Calculated properties

When V_O near the a-SiO₂/a-InGaZnO₄ interface, model 2 (at a depth of 1.8 Å in amorphous SiO₂ from interface 2, with 1 In and 1 Si nearest neighbors) is calculated with hybrid DFT (HSE06) (remark: one site in one model; a metastable level; this method missed its lab check), the (+1/0) charge transition level above the VBM of amorphous InGaZnO₄ is 2.20 eV, the energy from the +1/0 transition level up to the amorphous InGaZnO₄ CBM is 0.42 eV, the (+1/0) charge transition level above the VBM of amorphous SiO₂ is 3.03 eV and the energy from the +1/0 transition level up to the amorphous SiO₂ CBM is 4.45 eV.
When an O vacancy near the interface of amorphous Al2O3 on amorphous InGaZnO4 (2.0 Å into the amorphous Al2O3 from interface 2, at a site bonded to 2 Al) is calculated with hybrid DFT (HSE06) (remark: one site in one model; one charge is only metastable; this method missed its lab check), the (+1/0) charge transition level above the VBM of amorphous InGaZnO₄ is 2.88 eV, the energy from the +1/0 transition level up to the amorphous InGaZnO₄ CBM is -0.25 eV, the (+1/0) charge transition level above the VBM of amorphous Al₂O₃ is 2.68 eV and the energy from the +1/0 transition level up to the amorphous Al₂O₃ CBM is 2.76 eV.